Calculated properties

At the r2SCAN level, Au$_{3}$Cu$_{2}$(001) surface [Immm, No. 71] (22.5 Å slab) shows a nearest-neighbor distance averaged over all atoms of 2.666 angstrom, a slab thickness between the outermost nuclei of 21.17 angstrom and a min. internuclear distance of 2.647 angstrom. At the HSE12s level, the (110) surface of HfPd2Au [P4/mmm] (9.7 Å film) shows a DOS within ~0.2 eV of E$_{F}$ of 0.359 states/eV per atom. According to r2SCAN+rVV10, V$_{Mg}$ (q = 0) (site 3 of 3) in Mg$_{3}$Zn$_{3}$S$_{4}$Te$_{2}$ [P3m1, No. 156] (36-atom simulation cell) (remark: doubtful) has a calculated maximum bandgap in the neighbourhood of the Fermi energy of 0.773 eV. At the PBEsol level, Mn$_{Cu}$ in Mg$_{4}$AuCu [I422, No. 97] (1 of 4 replaced) shows a DOS within ~0.4 eV of E$_{F}$ of 0.431 states/eV per atom, a spin polarisation in the vicinity of the Fermi level of -13.54 % and a maximum local spin moment of 3.316 μB.